Simulation summary

compound & theory & d_TS(Ta-N), breaking bond [Å] & rigid-slab imaginary frequency at the first-order saddle point, given as a positive number [cm^-1] & transition-state net Bader charge of the adsorbate [e] & ZPE(TS) − ZPE(reactant state) [eV] \\
\hline
reaction Ta((CH3)3CN)(HN(CH3)2)(N(CH3)2)2N* → Ta((CH3)3CN)(N(CH3)2)2N* + HN(CH3)2* on N-terminated ε-TaN(10-11) & rev-vdW-DF2 & 3.18 & 76 & -0.98 & -0.06 \\